Simulation summary

[r2SCAN] MnPd3Ge2 [P-62m]: mass density = 9.44 g cm⁻³, energy relative to the most stable decomposition products = 14 meV atom⁻¹, E_coh = 4.33 eV per atom, Fermi-level density of states = 0.21 per eV per atom
[r2SCAN] NaNdPdO3 [C2/m]: mass density = 6.45 g cm⁻³, energy relative to the most stable decomposition products = 40 meV atom⁻¹
[r2SCAN] orthorhombic perovskite cadmium metastannate: mass density = 7.65 g cm⁻³, energy relative to the most stable decomposition products = 9 meV atom⁻¹, E_coh = 4.21 eV per atom; vs measured: density 7.615 g/cm³ (perovskite type, X-ray cell volume)
[r²SCAN0] Ca₈NiPt₇F₄₈ [R-3, no. 148]: mass density = 4.73 g cm⁻³, energy relative to the most stable decomposition products = 2 meV atom⁻¹
[r²SCAN+rVV10] YCu₂ScTe₄ [P3m1, no. 156]: mass density = 6.00 g cm⁻³, energy relative to the most stable decomposition products = 37 meV atom⁻¹, E_coh = 4.30 eV per atom
[r²SCAN+rVV10] orthorhombic bismuth selenide [Pnma, no. 62]: mass density = 7.65 g cm⁻³, energy relative to the most stable decomposition products = 11 meV atom⁻¹, E_coh = 3.07 eV per atom; vs measured: Bi2Se3 (R-3m): density 7.27 g/cm³ (solid at its melting point), cohesive energy 2.62 eV per atom (heats of formation)
[r²SCAN+U] Sr₁₅CaCu₈Ir₈O₄₈ [I-4, no. 82]: mass density = 7.07 g cm⁻³, energy relative to the most stable decomposition products = 6 meV atom⁻¹
[r2SCAN] TaNi₉Sb₂ [P4/mmm, no. 123]: mass density = 10.61 g cm⁻³, energy relative to the most stable decomposition products = 30 meV atom⁻¹, E_coh = 4.75 eV per atom, Fermi-level density of states = 0.46 per eV per atom
[r2SCAN] Rb₂WO₄ (rubidium tungstate) [C2/m, no. 12]: mass density = 4.86 g cm⁻³, energy relative to the most stable decomposition products = -122 meV atom⁻¹, E_coh = 5.34 eV per atom
[r2SCAN] Be₂Si₂As₃P [C2, no. 5]: mass density = 3.73 g cm⁻³, energy relative to the most stable decomposition products = 4 meV atom⁻¹, E_coh = 3.94 eV per atom
[r²SCAN+rVV10] TlCuTe [P4/nmm, no. 129]: mass density = 8.43 g cm⁻³, energy relative to the most stable decomposition products = 65 meV atom⁻¹, E_coh = 3.13 eV per atom, Fermi-level density of states = 0.07 per eV per atom
[r2SCAN] BaGa₄O₇ [C2/c, no. 15]: mass density = 4.87 g cm⁻³, energy relative to the most stable decomposition products = 23 meV atom⁻¹, E_coh = 5.07 eV per atom